[mBEEF] ScInGaCoO6 (space group R3) (remark: doubtful: it includes the strain energy of another functional's geometry): ΔH_f = -2.21 eV per atom
[MACE-MPA-0 (machine-learned potential)] Ir4Cu (space group I4/m): ΔH_f = 0.09 eV per atom
[GGA-PBEsol] Sc4Sb2PTe (space group P4/mmm, tetragonal): ΔH_f = -1.12 eV per atom
[r2SCAN meta-GGA] Ga6NP3As2 (space group Pm): ΔH_f = -0.40 eV per atom